First-principles data

MoBaRbF₆ (space group P3̄1c, trigonal) by r²SCAN+U => saturation magnetization 0.20 T
WVAs₄ (space group Cm, monoclinic) by r²SCAN => saturation magnetization 0.083 T, DOS spin polarization at EF 24 %